First-principles data

- ZrSn₄S₈Se₂ (P3m1, #156): rev-vdW-DF2 volume per atom 24 Å³/atom
- ScPb2SbO6 (Imm2): PET-MAD-S 1.6 (machine-learned potential) volume per atom 14 Å³/atom